First-principles data

Formula  Space group  Theory  Result
monoclinic calcium thiocyanate  C2/m  DD-r2SCANH  DD-r²SCANH direct–fundamental gap difference Eg,dir − Eg 0.29 eV
cubic La4In3  I-43d  a learned potential, Reuss's bound at 300 K, on a structure that the potential relaxed and DFT didn't  Reuss bulk modulus at 300 K from a machine-learning interatomic potential 46.8 GPa
trigonal HfZrSiI2  P3m1  r2SCAN+rVV10  atomic volume 26.9 A^3/atom
corundum-type Mg4Ta2O9  P-3c1  r2SCAN+rVV10  calculated density 6.25 g/cm3; signed distance to the hull of all other phases (positive above) -26 meV/atom; crystal binding energy relative to isolated atoms 6.45 eV/atom
ScCo2Si2  I4/mmm  phonons alone in PBEsol, at 300 K  electron mean free path at 300 K 9.2 nm
orthorhombic aluminium oxychloride  Pca21  r2SCAN+rVV10 with independent particles and G0W0's gap, at 230 nm  Δn at 230 nm (for hν < direct Eg) 0.081; n at 230 nm (for ħω < direct Eg) 1.63
monoclinic CdSb2O4  C2/m  r2SCAN+rVV10  ΔHf -1.42 eV/atom
Li3Cu2In5O10  P2/m  r²SCAN  ΔHf -1.67 eV/atom